{"compound": "SnIn6Au2", "space_group": "P-3m1, No. 164", "system": "-2.4% (0001) biaxial strain", "method": "r²SCAN", "average in-plane stress (tensile positive) [GPa]": -2.555}